Computed values

Within rev-vdW-DF2, Fe3Rh3SiGe2 (P-6) (remark: doubtful: it includes the strain energy of another functional's geometry) is found to have an energy of mixing from FeRhGe and FeRhSi in the P-62m structure of 6.750 meV/atom.